With r²SCAN+rVV10, we obtain for one strontium atom on free-standing monolayer 1H-MoS₂ with oxygen in place of one sulfur of the upper face (as adsorbed, incident from above) a Bader partial charge of strontium of 1.64 e, a nearest-neighbor Sr–O distance of 2.22 angstrom, a nearest-neighbor Sr–S distance of 2.92 angstrom and a nearest-neighbor Sr–Mo distance of 3.50 angstrom.